DFT results

* S3 Sb4 [No. 166], (0001) plane strained biaxially by +2%: BEEF-vdW E(ε) − E(0) 4.175 meV/atom, avg. in-plane stress (+ = tension) 1.277 GPa
* MgScIr4 [F-43m], +0.5% uniaxial strain along [111]: PET-OMat-S (machine-learned potential) E(ε) − E(0) 0.367 meV/atom, uniaxial stress (tension positive) 1.401 GPa
* Nb1 O5 Ta1 [No. 6], biaxially strained by +2.4% in the (001) plane, cell otherwise fixed: LDA E(ε) − E(0) 26.84 meV/atom, avg. in-plane stress (+ = tension) 12.66 GPa
* Al2 As5 In4 N1 [No. 156], (0001) plane strained biaxially by -3%: r2SCAN E(ε) − E(0) 20.29 meV/atom, avg. in-plane stress (+ = tension) -4.603 GPa
* Nb2TaSiGe5 [C2], -2.4% biaxial strain in the (001) plane: PET-OMat-S (machine-learned potential) E(ε) − E(0) 16.69 meV/atom, avg. in-plane stress (+ = tension) -7.223 GPa
* Fe1 Ni2 [No. 10], [010], [001] shear strain component = +3.6%: CHGNet 0.3.0 (machine-learned potential) E(ε) − E(0) 1.443 meV/atom, shearing stress 1.200 GPa
* Cd3 S1 Te2 [No. 44], (001) plane strained biaxially by -2%: r2SCAN E(ε) − E(0) 3.773 meV/atom, avg. in-plane stress (+ = tension) -0.894 GPa
* Ag3 Al2 Sr1 [No. 191], ε_[0001] = -3%, uniaxial: r2SCAN (remark: doubtful) E(ε) − E(0) 5.519 meV/atom
* Co1 Ta2 [No. 140], (110) plane strained biaxially by +1%: EAM (force field) E(ε) − E(0) 2.418 meV/atom, avg. in-plane stress (+ = tension) 2.444 GPa
* Be4 Cd2 Se3 Te3 [No. 156], biaxially strained by +2.4% in the (0001) plane, cell otherwise fixed: PBEsol E(ε) − E(0) 9.561 meV/atom, avg. in-plane stress (+ = tension) 2.745 GPa
* Ba1 Bi2 Sn1 [No. 63], (100) plane strained biaxially by +1%: MACE-MPA-0 (machine-learned potential) E(ε) − E(0) 0.583 meV/atom, avg. in-plane stress (+ = tension) 0.264 GPa
* W2Ru3Ni [Cm], +1.2% biaxial strain in the (100) plane: PET-MAD-S 1.6 (machine-learned potential) E(ε) − E(0) 4.501 meV/atom, avg. in-plane stress (+ = tension) 4.478 GPa
* Ni3 Pb4 Pt2 [No. 156], (0001) plane strained biaxially by -1.5%: SevenNet-0 (machine-learned potential) E(ε) − E(0) 4.052 meV/atom, avg. in-plane stress (+ = tension) -2.200 GPa
* C2 Nb2 Si1 Ta2 [No. 160], (0001) plane strained biaxially by -1.2%: PET-OMat-S (machine-learned potential) E(ε) − E(0) 3.663 meV/atom, avg. in-plane stress (+ = tension) -3.537 GPa
* C2 Ge1 P1 Ti4 [No. 187], ε_[112̄0] = -0.5%, uniaxial: PET-MAD-S 1.6 (machine-learned potential) E(ε) − E(0) 0.228 meV/atom, uniaxial stress (tension positive) -1.116 GPa
* Ge1 In1 P1 [No. 186], (112̄0) plane strained biaxially by -1.5%: PBEsol (remark: doubtful) E(ε) − E(0) 1.399 meV/atom